DFT results

Ca3Au9Sn2 (C2/m) | OFR2 | density of states within about 0.4 eV of the Fermi level 0.367 states/eV per atom